Simulation summary

When Zr$_{2}$Te$_{3}$SeCl$_{4}$ (space group Cm) is calculated with DFT-r2SCAN (remark: doubtful: it includes the strain energy of another functional's geometry), the energy of mixing from ZrSe2Cl2 and ZrTe2Cl2 in the C2/m structure is -15.16 meV/atom.